{"formula": "CsMnP", "sg": "P4/nmm", "xc": "r2SCAN+rVV10", "ΔH_f [eV per atom]": -0.69}
{"formula": "K3PmTm2O6", "sg": "C2/m", "xc": "DFT-r2SCAN", "electron effective mass at 4° from [101] [m₀]": 0.66, "electron effective mass along b [m₀]": 0.72, "electron effective mass at 9° from [10−1] [m₀]": 0.76}